Computed values

[DFT-HSE06] W-doped monoclinic Hf₀.₅Zr₀.₅O₂ (P21/c) with 6.25% of cation sites doped and charge-compensating cation vacancies on 3.12% of cation sites, fully relaxed, single Zr₁₅Hf₁₄W₂O₆₄ SQS (remark: not checked against measurements): average ion-clamped dielectric constant ε_∞ = 4.46
[DFT (LDA)] antipolar Pbca polymorph of ZrO₂ containing 3.12% gallium in its cation sublattice and 1.56% fluorine in its anion sublattice, fully relaxed, single Zr₃₁GaO₆₃F SQS (remark: not checked against measurements): total energy relative to the ferroelectric orthorhombic phase (Pca21) = -8.4 meV per formula unit
[r2SCAN+rVV10 with HSE06 band edges] GeAsSe (Pnna), interstitial Si atom (Siᵢ) (remark: a further charge may be stable; a charge may not be stable; a lower state may be missing): most positive stable charge state = 4 e
[DD-PBE0 on HSE06 geometries] 4H-SiC, O–O defect pair (Oᵢ–Oᵢ), polytype: 4H, defect charge: -1, total spin: 1/2, approx. defect point group: C1 (remark: this charge is never the stable one): summed spin population Σρ(C) = 0.62 electrons, summed spin population Σρ(O) = 0.27 electrons, summed spin population Σρ(Si) = 0.11 electrons
[scalar-relativistic r2SCAN] single gas-phase pair of neutral Cr and Ag atoms, lowest-lying state found, classical elastic scattering, repulsive part of the interaction, Ag initially at rest, vs. Cr lab kinetic energy (remark: not checked against measurements): nuclear stopping cross section at 148 eV = 266 eV Å², nuclear stopping cross section at 445 eV = 489 eV Å², nuclear stopping cross section at 1482 eV = 902 eV Å², nuclear stopping cross section at 4446 eV = 1430 eV Å²
[PBEsol ΔSCF on r2SCAN+rVV10 geometries] OH-terminated amorphous Al₂O₃ (7.2 OH nm⁻²), surface Al atom (bonded to 5 O, and to F of the adsorbate; 1.9 Å below the adsorbate-free surface's top heavy atom) beside intact adsorbed HfF4, coverage 0.90 × 10¹⁴ cm⁻² (remark: its lab check passed, but had no case like this; one small patch, and a learned potential made the glass; the surface is metastable, as it has a lower form; its calibration, in a metal, may not carry over; a bond of the surface opens): Al 2p3/2 core-level binding energy (CLBE, from the surface's pre-adsorption vacuum level, aligned to one measured peak) = 79.54 eV
[PBE0-D3(BJ)//ωB97X-D3(BJ)] reaction IrHCl₃(g) + e⁻ → IrCl₃⁻(g) + H(g) (remark: not checked against measurements; a ground state's spin is unsure): thermochemical threshold at 0 K = -0.68 eV
[r2SCAN with semicore states] amorphous In-Ga-Zn oxide (In:Ga:Zn = 2:1:2), O atom (bonded to 3 In and 1 Ga at 1.84 to 2.50 Å), defect-free, quenched sample 3 (remark: such values missed their lab check; a learned potential made the glass): NQCC C_Q for ¹⁷O = -4.51 MHz